We ran r²SCAN on hexagonal PtCo₃ (#187) and found that its net moment is 1.47 μB per atom.
When monoclinic GaInSe₃ (#9) is calculated with r2SCAN+rVV10, the net moment is 0.00 μB per atom.
When orthorhombic Si₄C₂ON₂ (#62) is calculated with r²SCAN, the net moment is 0.00 μB per atom.
When monoclinic SnGaBi₂Te₆ (#8) is calculated with r2SCAN+rVV10, the net moment is 0.00 μB per atom.
When rhombohedral CuFe₂Zr (#166) is calculated with r²SCAN, the net moment is 0.00 μB per atom.
When orthorhombic OsTc₅Re₃Ge (#38) is calculated with r²SCAN, the net moment is 0.00 μB per atom.
When trigonal Li₇O₂ (#164) is calculated with r²SCAN (remark: the magnetic order is undecided), the net moment is 0.04 μB per atom.
We ran r²SCAN on triclinic Ta₂NdRbO₆ (#1) (remark: 4f moments left out) and found that its net moment is 0.00 μB per atom.